Computed values

GGA-PBE predicts that a barrier layer of 4 nm TiN whose Σ5(210) grain boundaries are stuffed with hafnium and chlorine has a solution energy of copper of 1.34 eV, a migration barrier of copper of 1.22 eV and a boundary energy of 0.024 J/m².